Simulation summary

r2SCAN+rVV10 run on NiRu₂W in P4/mmm finished: electronic DOS in a window of about ±0.2 eV centered on the Fermi energy = 0.514 states/eV per atom, average Fermi velocity = 5.096 10⁵ m/s
optB86b-vdW run on Sr2CaAu3Si6 in C2/m finished: electronic DOS in a window of about ±0.4 eV centered on the Fermi energy = 0.278 states/eV per atom
r2SCAN+D4 run on AgBi₂CuS₂Te₂ in C2 finished: conduction-band effective mass = 0.48 m_0
PET-OMat-S (machine-learned potential) run on LiSrAs in P4/nmm finished: stiffness matrix element C44 = 31.05 GPa, Voigt-Reuss-Hill Poisson ratio ν_VRH = 0.202, polycrystalline longitudinal sound velocity = 4.419 km s⁻¹, aggregate shear-wave velocity VS = 2.700 km s⁻¹, Debye temperature from elastic constants = 309.2 K